Computed values

formula & symmetry & method & principal index of refraction at λ = 589 nm with vibration direction 22° from c & refractive index along the b axis at 589 nm & refractive index at 589 nm for light polarized at 26° to a \\
\hline
CaB$_{2}$N$_{2}$H$_{10}$ & C2 & r2SCAN+rVV10 shifted to the HSE06 gap & 1.67 & 1.69 & 1.69 \\